DFT results

When trigonal GePtS2Te2 (P-3m1, trigonal) is calculated with HSE06, the computed band gap is 0.00 eV. When BiAs7S12 (Pm) (+1.6% biaxial strain in the (010) plane, other dimensions held) is calculated with rVV10, the energy relative to the unstrained cell is 1.808 meV/atom and the mean in-plane stress, positive in tension is 0.736 GPa.